Computed values

Q: What does DFT (r2SCAN) give for tin at the Σ9 (114)[11̄0] symmetric tilt grain boundary in fcc rhodium (solute coverage of one atom per 1.23 nm²) (remark: not checked against measurements; the host has moments that may be an artifact; the fracture surfaces are metastable)?
A: The surface segregation energy from a substitutional site in bulk Rh, solute left at its as-cleaved site (negative if bound) is -0.92 eV.